Calculated properties

HSE06 run on orthorhombic CdPb₃Te₄ (Pmmm, No. 47), (001) plane strained biaxially by -1% finished: volume = 32.5 Å³ per atom
AM05 run on Cd3HgSe3Te (Cm) finished: volume = 30.2 Å³ per atom